Calculated properties

r²SCAN on HSE06 geometries run on monoclinic gallia, pair made of a C substitutional on O and interstitial H (C_O–Hᵢ), charge 0, spin 1/2, on the O site with 3 Ga at a mean 1.91 Å, about Cs symmetry, nucleus: O with 3 Ga at 1.84 to 1.94 Å, 3.0 Å from the atom with the most spin, mean of 2 alike (remark: this charge is never the stable one; in a test radical the isotropic part was over 25% off the all-electron value) finished: ¹⁷O Fermi contact term = -7.12 MHz, ¹⁷O anisotropic hfi parameter (A∥ − a)/2 = -2.90 MHz